## a single W adatom at a close-packed step of Au(100)
transition-state theory on r2SCAN+rVV10 results
remark: this method missed its lab check on barriers; the adatom is metastable, as it's lower once it enters or rearranges the surface
rate constant k(25 °C) per path for hops along the step's lower edge: 4.8 s⁻¹
rate constant k(100 °C) per path for hops along the step's lower edge: 1100 s⁻¹
rate constant k(250 °C) per path for hops along the step's lower edge: 590000 s⁻¹
rate constant k(400 °C) per path for hops along the step's lower edge: 1.9e+07 s⁻¹

## single adatom of Mn at a step of type A (square microfacet) on Ru(0001)
transition-state theory on PBEsol results
remark: the same calculation in r2SCAN+rVV10 missed its lab check on barriers
rate constant k(25 °C) per path for hops along the step's lower edge: 780 s⁻¹
rate constant k(100 °C) per path for hops along the step's lower edge: 71000 s⁻¹
rate constant k(250 °C) per path for hops along the step's lower edge: 1.2e+07 s⁻¹
rate constant k(400 °C) per path for hops along the step's lower edge: 2.1e+08 s⁻¹

## single Ti adatom at a close-packed step on the Ag(100) surface
transition-state theory on RPBE with r2SCAN+rVV10's prefactor results
remark: the same calculation in r2SCAN+rVV10 missed its lab check on barriers; the adatom is metastable, as it's lower once it enters or rearranges the surface
rate constant k(25 °C) per path for hops along the step's lower edge: 2e+07 s⁻¹
rate constant k(100 °C) per path for hops along the step's lower edge: 2.2e+08 s⁻¹
rate constant k(250 °C) per path for hops along the step's lower edge: 3.4e+09 s⁻¹
rate constant k(400 °C) per path for hops along the step's lower edge: 1.6e+10 s⁻¹

## single adatom of Zr at a step of type A (square microfacet) on Pt(111)
transition-state theory on RPBE with PBEsol's prefactor results
remark: the same calculation in r2SCAN+rVV10 missed its lab check on barriers; the adatom is metastable, as it's lower once it enters or rearranges the surface
rate constant k(25 °C) per path for hops along the step's lower edge: 6.3 s⁻¹
rate constant k(100 °C) per path for hops along the step's lower edge: 1500 s⁻¹
rate constant k(250 °C) per path for hops along the step's lower edge: 760000 s⁻¹
rate constant k(400 °C) per path for hops along the step's lower edge: 2.4e+07 s⁻¹

## single adatom of Cr at a step of type A (square microfacet) on Rh(111)
transition-state theory on PBEsol results
remark: the same calculation in r2SCAN+rVV10 missed its lab check on barriers
rate constant k(25 °C) per path for hops along the step's lower edge: 2900 s⁻¹
rate constant k(100 °C) per path for hops along the step's lower edge: 210000 s⁻¹
rate constant k(250 °C) per path for hops along the step's lower edge: 2.9e+07 s⁻¹
rate constant k(400 °C) per path for hops along the step's lower edge: 4.3e+08 s⁻¹

## single adatom of Cr at a step of type A (square microfacet) on Ir(111)
transition-state theory on r2SCAN+rVV10 results
remark: this method missed its lab check on barriers
rate constant k(25 °C) per path for hops along the step's lower edge: 590 s⁻¹
rate constant k(100 °C) per path for hops along the step's lower edge: 61000 s⁻¹
rate constant k(250 °C) per path for hops along the step's lower edge: 1.2e+07 s⁻¹
rate constant k(400 °C) per path for hops along the step's lower edge: 2.3e+08 s⁻¹

## single adatom of Pd at a step of type A (square microfacet) on Zn(0001)
transition-state theory on RPBE results
remark: the same calculation in r2SCAN+rVV10 missed its lab check on barriers; the adatom is metastable, as it's lower once it enters or rearranges the surface; the prefactor is assumed, and may be tenfold off; only a scale, as the barrier is under 3 kT
rate constant k(400 °C) per path for hops along the step's lower edge: 7.1e+11 s⁻¹

## stepped V(110) with a close-packed step and a single V adatom
transition-state theory on PBEsol results
remark: the same calculation in r2SCAN+rVV10 missed its lab check on barriers; functionals disagree on its spin
rate constant k(25 °C) per path for hops along the step's lower edge: 1.9e+09 s⁻¹
rate constant k(100 °C) per path for hops along the step's lower edge: 8.4e+09 s⁻¹
rate constant k(250 °C) per path for hops along the step's lower edge: 4.6e+10 s⁻¹
rate constant k(400 °C) per path for hops along the step's lower edge: 1.2e+11 s⁻¹